Calculated properties

Q: What does HSE06 give for LaIr2Ga2 (I4/mmm, no. 139) (remark: doubtful: it includes the strain energy of another functional's geometry)?
A: The E_form is -0.87 eV per atom.